Computed values

Formula, Case, Theory, Shortest Ru–Ru bond [Å], Upper end of the Ru–Ru bond-length range [Å], Bond length between surface Ru and adsorbate C [Å]
bare Ru(0001), "surface Ru atom (bonded to 9 Ru, and to C of the adsorbate; level with the adsorbate-free surface's top heavy atom) beside intact adsorbed HCHO, coverage 0.99 per nm²", r2SCAN+rVV10, 2.61, 2.75, 2.12